Simulation summary

wurtzite-type GaN with chromium substituted on 4.17% of the cation sites, no applied stress, one SQS realization with cell contents Ga$_{46}$Cr$_{2}$N$_{48}$ by DFT-LDA (remark: not checked against measurements) => lattice constant a 3.156 Å, lattice constant c 5.137 Å
NaCl-type Al$_{0.75}$Sc$_{0.25}$N with 4.17% Mg and 4.17% Hf substitution on the cation sublattice, no applied stress, one SQS realization with cell contents Al$_{32}$Sc$_{12}$Hf$_{2}$Mg$_{2}$N$_{48}$ by DFT-LDA (remark: not checked against measurements) => lattice constant a 4.173 Å
perovskite BaZrO$_{3}$ supercell of 8 formula units with 2 Zr replaced by Sc and 1 O removed, lowest-energy configuration found, zero stress, space group P4/mmm, pseudocubic axes with a ≤ b ≤ c by r²SCAN+rVV10 (remark: not checked against measurements; its symmetry isn't settled) => lattice constant a 4.176 Å, lattice constant b 4.176 Å, lattice constant c 4.192 Å, volume per formula unit 73.12 Å³, mean bond angle at the anions that join octahedra 175.2 degrees
AlN in the sodium chloride structure with Hf occupying 2.08% of the cation positions and C occupying 2.08% of the anion positions, no applied stress, one SQS realization with cell contents Al$_{47}$HfCN$_{47}$ by r²SCAN (remark: not checked against measurements) => lattice constant a 4.060 Å
Al$_{0.75}$Sc$_{0.25}$N in the flat-layer P6_3/mmc-type hexagonal structure (planarity imposed), cation sites 6.25% occupied by Hf and 2.08% vacant for charge neutrality, -1% biaxial strain relative to the wurtzite phase's (0001) plane, one Al$_{32}$Sc$_{12}$Hf$_{3}$N$_{48}$ SQS cell by r²SCAN+rVV10 (remark: not checked against measurements) => lattice constant a 3.241 Å, lattice constant c 4.549 Å
rock salt GaN with Mg on 6.25% of the cation sites and W on 2.08% of the cation sites, stress-free, one quasi-random Ga44Mg3WN48 cell by DFT-LDA (remark: not checked against measurements) => lattice constant a 4.195 Å
AlN, layered hexagonal, buckling suppressed by constraint, cation-site dopants Sr (25%) and Ti (25%), no applied stress, one SQS realization with cell contents Al$_{24}$Sr$_{12}$Ti$_{12}$N$_{48}$ by r²SCAN+rVV10 (remark: not checked against measurements) => lattice constant a 3.568 Å, lattice constant c 4.559 Å
cation-codoped polar orthorhombic Hf$_{0.5}$Zr$_{0.5}$O$_{2}$ containing Ga (6.25% of cation sites) and P (6.25% of cation sites), no applied stress, one SQS realization with cell contents Hf$_{14}$Zr$_{14}$Ga$_{2}$P$_{2}$O$_{64}$ by GGA-PBEsol (remark: not checked against measurements) => lattice constant a 5.259 Å, lattice constant b 5.012 Å, lattice constant c 5.073 Å
perovskite CaTiO3 with 4 Ba for Ca and 4 Zr for Ti in 8 formula units, one quasi-random cell, stress-free, space group P1, pseudocubic axes a ≤ b ≤ c by DFT-LDA (remark: not checked against measurements) => lattice constant a 3.934 Å, lattice constant b 3.969 Å, lattice constant c 4.029 Å, volume per formula unit 62.91 Å³
NaCl-type AlN with 16.7% Be and 16.7% Sn substitution on the cation sublattice, no applied stress, one SQS realization with cell contents Al$_{32}$Be$_{8}$Sn$_{8}$N$_{48}$ by GGA-PBEsol (remark: not checked against measurements) => lattice constant a 4.148 Å
wurtzite-type ZnO with calcium substituted on 50% of the cation sites, no applied stress, one SQS realization with cell contents Zn$_{24}$Ca$_{24}$O$_{48}$ by HSE (remark: not checked against measurements) => lattice constant a 3.599 Å, lattice constant c 5.078 Å
GaN, layered hexagonal, buckling suppressed by constraint, Fe dopant on 4.17% of cation sites, no applied stress, one SQS realization with cell contents Ga$_{46}$Fe$_{2}$N$_{48}$ by DFT-LDA (remark: not checked against measurements) => lattice constant a 3.281 Å, lattice constant c 4.667 Å
Y-substituted perovskite BaTiO$_{3}$ (1 Y_Ti + 1 H_i per 8 f.u.), lowest-energy configuration found, zero stress, space group P1, pseudocubic axes with a ≤ b ≤ c by DFT-LDA (remark: not checked against measurements) => lattice constant a 3.969 Å, lattice constant b 4.018 Å, lattice constant c 4.065 Å, volume per formula unit 64.81 Å³, mean bond angle at the anions that join octahedra 171.3 degrees, largest deviation of a cell angle from 90° 0.2 degrees
h-BN-like bulk Al$_{0.75}$Sc$_{0.25}$N (layers kept flat) with 4.17% cation-site Ca and 4.17% anion-site O substitution, no applied stress, one SQS realization with cell contents Al$_{34}$Sc$_{12}$Ca$_{2}$N$_{46}$O$_{2}$ by GGA-PBEsol (remark: not checked against measurements) => lattice constant a 3.416 Å, lattice constant c 4.305 Å
AlN, layered hexagonal, buckling suppressed by constraint, cation-site dopants Ca (16.7%) and Ti (16.7%), +1% biaxial strain relative to the wurtzite phase's (0001) plane, one Al$_{32}$Ca$_{8}$Ti$_{8}$N$_{48}$ SQS cell by r²SCAN (remark: not checked against measurements) => lattice constant a 3.287 Å, lattice constant c 4.515 Å
flat-held layered hexagonal Al$_{0.67}$Sc$_{0.33}$N containing As substituents on 2.08% of anion sites, no applied stress, one SQS realization with cell contents Al$_{32}$Sc$_{16}$N$_{47}$As by GGA-PBEsol (remark: not checked against measurements) => lattice constant a 3.445 Å, lattice constant c 4.333 Å
cation-codoped polar orthorhombic HfO$_{2}$ containing Ba (3.12% of cation sites) and Ta (6.25% of cation sites), no applied stress, one SQS realization with cell contents Hf$_{29}$Ta$_{2}$BaO$_{64}$ by r²SCAN (remark: not checked against measurements) => lattice constant a 5.267 Å, lattice constant b 5.050 Å, lattice constant c 5.082 Å
AlN in the sodium chloride structure with Zn occupying 4.17% of the cation positions and O occupying 4.17% of the anion positions, no applied stress, one SQS realization with cell contents Al$_{46}$Zn$_{2}$N$_{46}$O$_{2}$ by DFT-LDA (remark: not checked against measurements) => lattice constant a 4.022 Å
BaTiO$_{3}$ (perovskite, 8 f.u. cell, 1 La in place of Ba, 1 Sc in place of Ti), one special quasirandom structure relaxed to zero stress, space group R3m, pseudocubic a ≤ b ≤ c by r²SCAN+rVV10 (remark: not checked against measurements) => lattice constant a 4.008 Å, lattice constant b 4.008 Å, lattice constant c 4.008 Å, volume per formula unit 64.36 Å³, mean bond angle at the anions that join octahedra 172.5 degrees, largest deviation of a cell angle from 90° 0.2 degrees
layered hexagonal (held flat) BeO with Mg on 25% of the cation sites, stress-free, one quasi-random Be36Mg12O48 cell by r²SCAN+rVV10 (remark: not checked against measurements) => lattice constant a 2.869 Å, lattice constant c 4.715 Å
perovskite SrZrO$_{3}$ with 2 substitutional Nd_Sr and 1 V_Sr in 8 formula units, unstressed, most stable arrangement identified, Pm space group, pseudo-cubic notation with a ≤ b ≤ c by DFT-LDA (remark: not checked against measurements) => lattice constant a 4.019 Å, lattice constant b 4.040 Å, lattice constant c 4.055 Å, volume per formula unit 65.83 Å³, mean bond angle at the anions that join octahedra 152.8 degrees, largest deviation of a cell angle from 90° 0.9 degrees
zinc blende AlN with Li on 8.33% of the cation sites and Hf on 16.7% of the cation sites, stress-free, one quasi-random Al36Hf8Li4N48 cell by r²SCAN+rVV10 (remark: not checked against measurements) => lattice constant a 4.477 Å
o-HfO$_{2}$ (Pca21) with 12.5 cation % La filled layer by layer into adjacent cation planes stacked along [001] and compensating vacancies at 3.12% of the O positions, supercell of Hf$_{28}$La$_{4}$O$_{62}$, σ$_{ij}$ = 0 for all components by DFT-LDA (remark: not checked against measurements; the polar phase is strongly distorted) => lattice constant a 5.195 Å, lattice constant b 5.072 Å, lattice constant c 5.068 Å
Ca-doped zincblende AlN (12.5% cation substitution) with charge-compensating vacancies on 4.17% of the N sites, no applied stress, one SQS realization with cell contents Al$_{42}$Ca$_{6}$N$_{46}$ by r²SCAN+rVV10 (remark: not checked against measurements) => lattice constant a 4.466 Å
rock-salt MgO supercell with 1 of its 16 Mg atoms replaced by Cd, pseudocubic axes with a ≤ b ≤ c, stress-free Im-3m structure by DFT-LDA (remark: not checked against measurements) => lattice constant a 4.202 Å, lattice constant b 4.202 Å, lattice constant c 4.202 Å, volume per formula unit 18.55 Å³
AlN, layered hexagonal, buckling suppressed by constraint, cation-site dopants Ca (16.7%) and Hf (16.7%), -1% biaxial strain relative to the wurtzite phase's (0001) plane, one Al$_{32}$Ca$_{8}$Hf$_{8}$N$_{48}$ SQS cell by GGA-PBEsol (remark: not checked against measurements) => lattice constant a 3.270 Å, lattice constant c 4.659 Å
perovskite SrZrO3 with 1 Ge for Zr in 8 formula units, stress-free, space group P-1, pseudocubic axes a ≤ b ≤ c by DFT-LDA (remark: not checked against measurements) => lattice constant a 4.018 Å, lattice constant b 4.021 Å, lattice constant c 4.025 Å, volume per formula unit 65.03 Å³, mean bond angle at the anions that join octahedra 157.0 degrees, largest deviation of a cell angle from 90° 0.2 degrees
halite-structure MgO with 2 Ti plus 4 Li on the Mg sublattice, 16 formula units per cell, lowest-energy configuration found, zero stress, space group C2/m, pseudocubic axes with a ≤ b ≤ c by DFT-LDA (remark: not checked against measurements) => lattice constant a 4.130 Å, lattice constant b 4.130 Å, lattice constant c 4.146 Å, volume per formula unit 17.68 Å³, largest deviation of a cell angle from 90° 0.1 degrees
rock salt GaN with Mg on 12.5% of the cation sites and W on 4.17% of the cation sites, stress-free, one quasi-random Ga40Mg6W2N48 cell by r²SCAN+rVV10 (remark: not checked against measurements) => lattice constant a 4.239 Å
Be and Ge co-doped wurtzite GaN (4.17% and 4.17% of cation sites, respectively), no applied stress, one SQS realization with cell contents Ga$_{44}$Be$_{2}$Ge$_{2}$N$_{48}$ by r²SCAN+rVV10 (remark: not checked against measurements) => lattice constant a 3.161 Å, lattice constant c 5.148 Å
polar orthorhombic (Pca21) Hf0.5Zr0.5O2 with Ge on 3.12% of the cation sites and Ce on 3.12% of the cation sites, stress-free, one quasi-random Hf15Zr15GeCeO64 cell by r²SCAN (remark: not checked against measurements) => lattice constant a 5.286 Å, lattice constant b 5.053 Å, lattice constant c 5.087 Å
rock salt Al0.75Sc0.25N with P on 2.08% of the anion sites, no applied stress, one SQS realization with cell contents Al$_{36}$Sc$_{12}$PN$_{47}$ by DFT-LDA (remark: not checked against measurements) => lattice constant a 4.161 Å